InAlGaP3 in Cc by PBEsol => Vickers hardness HV from an empirical formula 6.426 GPa, longitudinal wave velocity of the polycrystalline aggregate 5.932 km/s, polycrystalline shear wave velocity 3.320 km/s, Debye temperature derived from elastic moduli 393.7 K
Ge5SiN8 in F-43m by PET-OMat-S (machine-learned potential) => Vickers hardness HV from an empirical formula 25.92 GPa, longitudinal wave velocity of the polycrystalline aggregate 8.639 km/s, polycrystalline shear wave velocity 5.341 km/s, Debye temperature derived from elastic moduli 816.2 K
Ga2Al4InP7 in Cm by PBEsol => Vickers hardness HV from an empirical formula 6.821 GPa, longitudinal wave velocity of the polycrystalline aggregate 6.618 km/s, polycrystalline shear wave velocity 3.716 km/s, Debye temperature derived from elastic moduli 446.3 K
In4NSb2As in Pmm2 by PBEsol => Vickers hardness HV from an empirical formula 2.963 GPa, longitudinal wave velocity of the polycrystalline aggregate 3.671 km/s, polycrystalline shear wave velocity 1.803 km/s, Debye temperature derived from elastic moduli 200.4 K
In4P3Sb in P-43m by PBEsol => Vickers hardness HV from an empirical formula 4.092 GPa, longitudinal wave velocity of the polycrystalline aggregate 4.314 km/s, polycrystalline shear wave velocity 2.311 km/s, Debye temperature derived from elastic moduli 254.4 K
AlInGa4P2As4 in C222 by PBEsol => Vickers hardness HV from an empirical formula 6.210 GPa, longitudinal wave velocity of the polycrystalline aggregate 5.140 km/s, polycrystalline shear wave velocity 2.932 km/s, Debye temperature derived from elastic moduli 343.0 K
Al6As5N in P31m by r2SCAN => Vickers hardness HV from an empirical formula 7.627 GPa, longitudinal wave velocity of the polycrystalline aggregate 6.426 km/s, polycrystalline shear wave velocity 3.652 km/s, Debye temperature derived from elastic moduli 444.5 K
InB4PSb2As2 in P1 by PBEsol => Vickers hardness HV from an empirical formula 11.81 GPa, longitudinal wave velocity of the polycrystalline aggregate 6.043 km/s, polycrystalline shear wave velocity 3.699 km/s, Debye temperature derived from elastic moduli 473.6 K
Ga3InSb4 in P-43m by SG4 => Vickers hardness HV from an empirical formula 3.744 GPa, longitudinal wave velocity of the polycrystalline aggregate 3.822 km/s, polycrystalline shear wave velocity 2.099 km/s, Debye temperature derived from elastic moduli 224.4 K
Al2GaInB2Sb6 in Cm by PBEsol => Vickers hardness HV from an empirical formula 4.717 GPa, longitudinal wave velocity of the polycrystalline aggregate 4.365 km/s, polycrystalline shear wave velocity 2.436 km/s, Debye temperature derived from elastic moduli 272.4 K